DFT results

r²SCAN+U gives double perovskite Sr₂CoNbO₆ (No. 225) a density ρ of 5.99 g/cm3 and an energy above the convex hull of competing phases of -26 meV atom⁻¹. DFT (r2SCAN) gives rhombohedral RbSrCuC₄ (No. 160) a density ρ of 2.46 g/cm3, an energy above the convex hull of competing phases of 329 meV atom⁻¹ and an E_coh per atom of 5.02 eV atom⁻¹. hybrid DFT (HSE06) predicts that orthorhombic In₃SbSeS₂ (No. 25) has a calculated VBM–CBM gap of 0.9 eV. DFT (r2SCAN) predicts that tetragonal RbGdTe₄ (No. 125) has a magnetic moment of 0.0 μB/atom. r²SCAN+rVV10 gives rhombohedral Tl₃YI₆ (No. 146) a cell volume per atom of 45 Å³ per atom. r²SCAN+rVV10 predicts that tetragonal NbTe₄ (niobium tetratelluride) (No. 124) has a calculated VBM–CBM gap of 0.0 eV. As measured, NbTe4 (P4/mcc) has a band gap of 0 eV (metallic, no gap). r²SCAN+rVV10 gives Mg2Al2Se5 (C2) a magnetic moment of 0.0 μB/atom. DFT (r2SCAN) gives KNiFeF6 (P42/mmc) a magnetic moment of 0.0 μB/atom.